Within r2SCAN+D3(BJ), an α-Ga2O3(0001) slab (d_slab = 6.7 Å) (remark: doubtful: it includes the strain energy of another functional's geometry) is found to have a surface energy of 1.64 J/m2.
A (110) slab of AuHf2 (around 9 angstroms thick, outermost gold swapped out for copper) was studied in DFT-r2SCAN, where its density of states within about 0.2 eV of the Fermi level equals 1.128 states/eV per atom.
Within optB88-vdW, AlMnSc2C (P4/mmm) is found to have a density of states within about 0.4 eV of the Fermi level of 0.436 states/eV per atom.
Within PBE+D3(BJ), S_Mo× (site 2 of 2) in Mo2WTaS8 (Pmm2) (relative to the pure elements, supercell of 24 atoms) is found to have a defect formation energy of 5.63 eV.